Crystal	System	Theory	d$_{min}$(O–Rh), adsorbate O to surface Rh [Å]	Longest O-C bond length in the adsorbate [Å]	Adsorbate C–H bond length [Å]
HCOO adsorbed on Rh(111) precovered with 1.3 (Cp) per nm²	1.57 nm² cell	rev-vdW-DF2	2.12	1.27	1.11